First-principles data

The arsenic–hafnium complex (AsSi–HfSi) in alpha-quartz silica was studied in r2SCAN, where its metastable (+1/0) donor level above the valence band equals 3.31 eV. Within r2SCAN+U, the (011) face of triclinic silver manganese phosphate (AgMnPO4) [P-1] (terminated by 4 O over Mn, from the bulk band edges) is found to have an E_vac − E_CBM of 4.15 eV. Within HSE06, the silicon–vacancy complex (SiIn–VIn) in bixbyite indium(III) oxide (remark: the host may rearrange around Si_In–v_In(+1)) is found to have a metastable (+1/0) donor level above the valence band of 1.96 eV and a metastable (+1/0) donor level below the conduction band of 0.64 eV. Antisite indium on the selenium sublattice (InSe) in chalcopyrite silver indium selenide was studied in HSE06 (remark: further charges may be stable), where its (+3/+1) transition level above the valence band equals 0.16 eV, its (+3/+1) transition level below the conduction band equals 0.77 eV, its (+1/0) donor level above the valence band equals 0.90 eV and its (+1/0) donor level below the conduction band equals 0.03 eV.